Calculated properties

At the r²SCAN+rVV10//rev-vdW-DF2 level, the surface step AlH3* + RhCl3* → AlH3Cl* + RhCl2* on the Al/Rh-terminated (110) face of RhAl (remark: the same calculation in rev-vdW-DF2 missed its lab check; no saddle, as the path falls straight to the products) shows an energy of the proposed path's top above the separately adsorbed reactants of 0.04 eV.
According to DFT-r2SCAN, the fluorine–aluminum complex (F_i–Al_Hf) in m-HfO2 (charge state -2, at the O site coordinated by 3 Hf at 2.04–2.14 Å) has a Bader charge of O (one atom 1.6 Å from the defect's centre) of -1.28 e, a Bader charge of Hf (one atom 1.9 Å from the defect's centre) of 2.66 e, a Bader charge of O (one atom 2.0 Å from the defect's centre) of -1.47 e, a Bader charge of Hf (one atom 2.1 Å from the defect's centre) of 2.65 e, a Bader charge of O (one atom 2.1 Å from the defect's centre) of -1.41 e and a Bader charge of O (one atom 2.6 Å from the defect's centre) of -1.39 e.
At the r²SCAN+rVV10//rev-vdW-DF2 level, BH2OC(CH3)(CHC(CH3)(O)) adsorbed on Ru(0001) (remark: the same calculation in rev-vdW-DF2 missed its lab check) shows an adsorption energy (negative if bound) of -3.29 eV and a formation energy (against BH3(g), H2O(g), CH4(g) and H2(g)) of 0.96 eV.
At the rev-vdW-DF2 level, Hf(NH)Br2 on the Hf/N-terminated (100) surface of HfN (remark: this method missed its lab check) shows a formation energy (against Hf(s), HBr(g), NH3(g) and H2(g)) of -5.95 eV.
According to DFT-r2SCAN, the aluminum interstitial in HfO4Zr (P21) (ordered phase of the alloy) has a Bader charge of the Al atom (defect charge +3) of 2.58 e, a Bader charge of the Al atom (defect charge +1) of 1.92 e, a Bader charge of the Al atom (defect charge 0) of 1.95 e and a Bader charge of the Al atom (defect charge -1) of 2.00 e.
According to PBE0-D3(BJ), the gas-phase reaction SiCl3(NHEt) → SiHCl3 + HN=CHMe (remark: not checked against measurements) has a reaction enthalpy at 298 K of 172.8 kJ/mol and a reaction entropy at 298 K and 1 bar of 157 J/(mol K).
According to PBEsol + Boltzmann transport with a constant mean free path, FeB-type HfSi (r2SCAN-relaxed structure, b < c < a) (remark: the same calculation in r2SCAN missed its lab check) has an apparent carrier density from the size of the mean Hall coefficient at 295 K of 0.610 ×10²² cm⁻³ and a Hall mobility at 295 K per nm of mean free path of 3.34 cm²/(V s).
At the ωB97M-V//PBE0-D3(BJ) level, the gas-phase reaction ReO3Br → ReO3 + Br shows a bond dissociation enthalpy at 298 K of 324.4 kJ/mol, a Gibbs energy of reaction at 298 K and 1 bar of 282 kJ/mol, a Gibbs energy of reaction at 500 K and 1 bar of 254 kJ/mol and a Gibbs energy of reaction at 700 K and 1 bar of 226 kJ/mol.
At the optB88-vdW//r²SCAN+rVV10 level, bis(acetylacetonato)dioxomolybdenum adsorbed on amorphous TiO2 surface with an OH density of 4.1 nm⁻² (1.46 nm² periodic slab model) (remark: not checked against measurements; a lower, reacted state exists; one patch of a glass that a learned potential made) shows a molecular adsorption energy (negative if bound) of -1.87 eV.
At the HSE06 ΔSCF on r²SCAN+rVV10 geometries level, an Al atom (bonded to 3 C, and to N of the surface) of intact adsorbed AlMe3 on bare AlN(10-10) (coverage 1.08 per nm²) (remark: its lab check passed, but had no case like this; at best metastable, as a reacted form is lower) shows a core-level Al 2p3/2 binding-energy shift (relative to the substrate's own line) of 0.33 eV.
At the r²SCAN with semicore states level, a Zn atom (bonded to 4 O at 1.91 to 2.00 Å) (the higher in coupling of 2 such) in amorphous multicomponent oxide with In, Ga and Zn cations in a mole ratio of 3:1:2 (no defects, quench #1) (remark: such values missed their lab check; a learned potential made the glass) shows a quadrupole coupling C_Q of ⁶⁷Zn of 20.8 MHz.
According to HSE06 on r²SCAN geometries, slip by 1/2[1-10] on the (111) plane in InP (F-43m) (shuffle set, n = 10×10²⁰ cm⁻³) (remark: not checked against measurements) has a unstable stacking fault energy (relaxed only along the normal) of 808 mJ/m².
According to rev-vdW-DF2, the Al(acac)(CH3)2/Ni(111) adsorption complex (acac: acetylacetonate) (remark: some starts fell apart, so it may be short-lived) has a shortest bond from adsorbate C to surface Ni of 2.02 Å, a shortest bond from adsorbate O to surface Ni of 2.02 Å, a longest Al-C bond length within the adsorbate of 1.97 Å, a longest C-C bond length within the adsorbate of 1.51 Å, a Al-O bond length within the adsorbate of 1.86 Å and a longest C-O bond length within the adsorbate of 1.40 Å.
According to harmonic transition-state theory on optB88-vdW//rev-vdW-DF2, cleavage of fluorine from surface-bound AlClF, with AlCl and F both staying adsorbed, on RuAl(100) terminated by aluminum (remark: the same calculation in rev-vdW-DF2 missed its lab check on barriers) has a log10 of the forward rate constant in s⁻¹ (200 °C) of 6.9, a log10 of the forward rate constant in s⁻¹ (300 °C) of 8.0, a log10 of the forward rate constant in s⁻¹ (400 °C) of 8.8 and a log10 of the backward rate constant in s⁻¹ (300 °C, per site at unit coverages) of 10.6.
At the r²SCAN+rVV10 level, Pca2₁ Hf0.5Zr0.5O2 with 6.25% La on cation sites, compensated by vacancies on 1.56% of O sites (zero stress, one Hf15Zr15La2O63 SQS supercell, coherent switching path through the t-phase) (remark: not checked against measurements; the tetragonal structure is distorted) shows a switching barrier of 58.8 meV per formula unit, an energy of the reversed state relative to the start, with the dopants left in place of 44.4 meV per formula unit and a spontaneous polarization (half the charge switched along c) of 47.2 μC/cm².
At the r²SCAN on rescaled PBEsol geometries level, a free-standing 0.4 nm thick (0001) film of Co (P63/mmc) (2 atomic layers) shows a largest atomic magnetic moment of 1.88 μB and a net sum of the atomic magnetic moments (per 2-atom cell) of 3.76 μB.